First-principles data

Crystal & Symmetry & Case & Method & Remark & Result \\
\hline
P42/nmc tetragonal Hf0.5Zr0.5O2, Ca on 3.12% of cation sites, compensating O vacancies on 1.56% of O sites & - & polar-phase (001) in-plane lattice, ε_∥ = -1%, this phase in its lowest-energy epitaxial orientation, single quasirandom Zr16Hf15CaO63 supercell & DFT (r2SCAN) & the same calculation in r2SCAN+rVV10 missed its lab check & mean static dielectric constant at fixed strain 57.5; clamped out-of-plane static dielectric constant with the c axis lying in the film plane 79.5; lowest eigenvalue of the clamped static dielectric tensor 19.1; intermediate principal component of the static permittivity tensor (clamped) 73.7; highest principal static k value at fixed strain 79.6 \\
an interstitial N2 molecule in amorphous In-Ga oxide (In:Ga = 2:1) & - & at a site beside a void where it rests at charge 0 as an N2 molecule, with N bonded to no metal, and N bonded to no metal, Fermi level at the conduction band minimum, against N2 gas & DFT (r2SCAN) & a learned potential made the glass; not checked against measurements; without dispersion; one site in one model & E_f (q = 0) 1.51 eV \\
the gas-phase dissociative ionization e⁻ + NiCp(OH) → NiCp⁺ + OH + 2 e⁻ & - & - & PBE0-D3(BJ)//ωB97X-D3(BJ) & not checked against measurements & reaction threshold energy from thermochemistry at 0 K 10.78 eV \\
amorphous SiO2 with 4.1 OH per nm² & - & reaction Ru(tmm)(CO)3 → Ru(tmm)(CO)2* + CO (Ru(tmm)(CO)3 = tricarbonyl(trimethylenemethane)ruthenium) at a full inhibitor layer of HCOOH (bound by HCOOH + OH* → CHO2* + H2O; 4.1 per nm²), 1.45 nm² cell & optB88-vdW//r2SCAN+rVV10 & not checked against measurements; one patch of a glass that a learned potential made; the slab has a lower form & reaction energy before product desorption, relative to the separated reactants 0.95 eV \\
clean Ru(0001) surface & - & surface Ru atom (bonded to 9 Ru, and to Br of the adsorbate; level with the adsorbate-free surface's top heavy atom; one of 3 alike) beside adsorbed atomic Br, coverage = 0.99/nm2 & RPBE ΔSCF on r2SCAN+rVV10 geometries & - & BE(Ru 3d5/2) relative to the Fermi edge with single-line experimental calibration 279.72 eV; Ru 3d5/2 binding energy shift relative to the substrate peak -0.27 eV \\
interstitial oxygen impurity in an asymmetric Σ75 coincidence boundary of fcc copper, (3 -4 0)/(2 -11 10), 52.2° & - & number 2 of 96 candidate sites, most stable first, ranked by a machine-learned force field, solute areal density 1.04 nm⁻² & DFT (r2SCAN) & - & minimum O–Cu separation 1.98 Å; q_Bader(O solute) -1.11 e; Voronoi cell volume of the O solute 9.4 Å3 \\
substitutional Ti on the Al site at the Σ3 (112)[1-10] symmetric tilt grain boundary of CsCl-type RhAl & - & solute concentration at the boundary of 1 atom/0.87 nm² & RPBE & not checked against measurements & min E_seg vs. substitutional solute in bulk RhAl (E_seg < 0: segregation favored) -0.19 eV \\
reaction Ni(EtCp)* → Ni* + (EtCp)* on Ni-terminated δ-Ni2Si(100) (axes b < a < c) & - & - & harmonic transition-state theory on r2SCAN+rVV10//rev-vdW-DF2 & the same calculation in rev-vdW-DF2 missed its lab check on barriers & base-10 logarithm of the forward reaction rate constant in s⁻¹ at 200 °C 3.1; base-10 logarithm of the forward reaction rate constant in s⁻¹ at 300 °C 4.9; base-10 logarithm of the forward reaction rate constant in s⁻¹ at 400 °C 6.1; log10 of the reverse rate coefficient in s⁻¹ per surface site at 300 °C, for unit coverages of the reacting species 9.6 \\
an O vacancy in amorphous Ga-Zn oxide (Ga:Zn = 1:5) & - & mean over sites & DFT (r2SCAN) & a learned potential made the glass; not checked against measurements; the RPA puts such levels lower in energy & charge-state transition level (0/2+) under the CBM 0.11 eV; E_CBM − ε(+2/0), with any energy-lowering hop made in each charge state -0.09 eV; +2/0 transition level below the conduction band, with both charges kept at one site 0.17 eV \\
gaseous AsH2(NH2) & - & name: aminoarsine & binary-encounter-Bethe (BEB) theory on Hartree-Fock orbitals with an ωB97M-V threshold & not checked against measurements & maximum total electron ionization cross section σ_max 7.20 Å²; E(σ_max) for electron-impact ionization 66 eV \\
TiO2 in the rutile structure with Ti partially replaced by Sr and Ta (1 and 2, respectively, in 8 formula units) & - & lowest-energy config. found, stress = 0, SG Cm, ideal rutile axes, a ≤ b & DFT (LDA) & the same calculation in PBEsol on the r2SCAN+rVV10 structure missed its lab check & electronic dielectric constant along a 5.64; ion-clamped dielectric constant along b 5.64; high-frequency dielectric constant along c 6.49 \\
an N vacancy with added F near the interface of Al2O3 on GaN(0001) & - & 1.5 Å into the GaN from interface 1, the Ga face, (0001), of GaN against Al2O3 & HISS & one site in one model; the defect moves or rebonds away from this site; includes a wider rearrangement of the stack; not checked against measurements & final-minus-initial energy of the passivation reaction, exchanging atoms with molecular F2, at E_F = E_v + E_g/2 of GaN -3.33 eV; passivation reaction energy (negative if exothermic) from HF, releasing 1/2 H2 (Fermi level at mid-gap of GaN) -0.29 eV \\
amorphous In-Ga-Zn-O (In:Ga:Zn = 1:3:2) & - & H atom (of a hydroxyl; nearest O at 0.969 and 2.81 Å; its O has Ga at 1.94 Å (which has 5 O), Zn at 2.00 Å (4 O)) at interstitial H (charge -1; as a hydroxyl; nearest metals Ga at 2.4 Å, Zn at 2.5 Å, In at 3.1 Å, Ga at 3.4 Å and Zn at 3.7 Å) & HSE06 on r2SCAN geometries & such values missed their lab check, which had only other elements; a learned potential made the glass; it may ionize in a larger cell; metals trap two of the electrons, and in HSE06 such forms are almost never as stable as charge +1 & ²H NMR quadrupolar coupling parameter C_Q 0.296 MHz; EFG asymmetry parameter η 0.08 \\
monoclinic HfO2 & P21/c & Se on O's site, on the O site with 3 Hf neighbours at a mean 2.08 Å, net spin 1 μB at charge +1 and 0 μB at charge 0 & HISS & it has rearranged away from the named sites; one charge is never the lowest (negative U); the host also self-traps holes; such barriers missed their lab check, and real ones can be far lower & E_b (Marcus), hole capture, q = 0 0.31 eV \\
Ta(NH3)Br* isomerization to Ta(HBr)(NH2)* on ε-TaN(10-11) (N termination) & - & - & harmonic transition-state theory on rev-vdW-DF2 & this method missed its lab check on barriers & base-10 logarithm of the forward reaction rate constant in s⁻¹ at 200 °C -5.8; base-10 logarithm of the forward reaction rate constant in s⁻¹ at 300 °C -2.5; base-10 logarithm of the forward reaction rate constant in s⁻¹ at 400 °C -0.1; log10 of the reverse rate constant in s⁻¹ at 300 °C 9.5 \\
the reaction AlH(CH3)2I* + Cu* → AlH(CH3)I* + Cu(CH3)* on Al-terminated θ-CuAl2(001) & - & - & rev-vdW-DF2 & this method puts whole depositions too far uphill; the surface itself rearranges & reaction energy with each species adsorbed separately -0.04 eV \\